{"compound": "orthorhombic La2ZnSi3", "space_group": "Fmmm", "method": "DFT (r2SCAN)", "average Bader volume of La [Å³]": 23.2, "average Bader volume of Zn [Å³]": 18.4, "average Bader volume of Si [Å³]": 22.1}